DFT results

| compound | space group | system | functional | EA [eV] | measured |
|---|---|---|---|---|---|
| molybdenum dioxydichloride | Cc | sheet, number of layers: 1 | DFT (LDA) | 5.80 | - |
| ordered Cd0.5Hg0.5Te | P2_1/c | sheet, number of layers: 1 | r2SCAN+D3(BJ) | 4.11 | - |
| CaMgSi2P4 (1 0 0) | I-4 | 12.6 Å thick | DFT-HSE06 | 4.23 | - |
| orthorhombic inverse perovskite Sr3SiO (0 0 1) | - | 10.6 Å thick | HSE12s | 1.61 | - |
| Hf3Zr2Se10 | C2/m | sheet, 2 layers | r2SCAN+D3(BJ) | 5.10 | - |
| Cd5S2Se3 | I-4m2 | (100) surface, 8.5 Å film | HSEsol | 4.12 | - |
| RbKNaSb (10-10) | P-3m1 | 9.7 Å thick | DFT-PBEsol | 2.29 | - |
| TlCdSb | Pnma | (010) surface, 7.4 Å film | DFT-PBEsol | 4.03 | - |
| tin monotelluride | Pnma | sheet, 3-layer | DFT-r2SCAN | 3.62 | SnTe (cubic, Fm-3m): electron affinity 4.5 eV (298 K) |
| Ta2AlO6 (1 0 0) | P4_2/mnm | 9.3 Å thick | HSE03 | 3.83 | - |
| Na4InBr5 (1 0 0) | I4/m | 19.2 Å thick | DFT-PBEsol | 1.93 | - |
| YHSe2 | P2_1/m | sheet, number of layers: 1 | rVV10 | 4.32 | - |